Simulation summary

WTa7 (space group No. 166)
functional: r2SCAN meta-GGA
g(E_F): 1.12 per eV per atom

GaLiF4 (space group No. 65)
functional: r2SCAN shifted to the HSE06 gap
long-wavelength index of refraction: 1.44
ε_inf: 2.07
refractive index at 589 nm: 1.45
optical birefringence (λ → ∞): 0.030
birefringence (λ = 589 nm): 0.031
V-number: 110

ZrAg2Cs2S4 (space group No. 132)
functional: r2SCAN+rVV10
energy above the convex hull: 1 meV atom⁻¹
E_coh per atom: 4.14 eV/atom
crystal density: 4.54 g/cc

Au5Pt3 (space group No. 10)
functional: r2SCAN meta-GGA
worst-axis resistivity scaling figure of merit ρ_0 × λ: 12.4 ×10⁻¹⁶ Ω m²